Calculations on a free-standing (001) film of 6 cation layers cut from monoclinic (P21/c) ZrO2 (with 1 H2O taken up on each face per 27 Å² cell) with r2SCAN on r2SCAN+rVV10 geometries (remark: not checked against measurements; sensitive to the arrangement of H) yield an absolute value of the vacuum-level discontinuity across the film of 0.00 eV.